Task: estimate the hybrid DFT (HSE06) result for a nearest-neighbor Y_{Hf}–C_{O} pair in monoclinic hafnium oxide [#14] (charge +2, spin 1/2, on the O site with 3 Hf at a mean 2.08 Å, about C1 symmetry, nucleus: Hf with 6 O at 2.06 to 2.22 Å and 1 C at 2.30 Å, 2.3 Å from the atom with the most spin) (remark: the isotropic part lacks core polarization).
Answer: isotropic ¹⁷⁷Hf hyperfine coupling a 39.6 MHz and axial ¹⁷⁷Hf hyperfine coupling b (A∥ = a + 2b) 11.7 MHz